First-principles data

Rh self-diffusion along the Σ3 (112)[1-10] symmetric tilt grain boundary in fcc Rh | RPBE (remark: the same calculation in r2SCAN missed its lab check) | VFE of Rh: 1.44 eV | energy required to form a Rh self-interstitial: 2.61 eV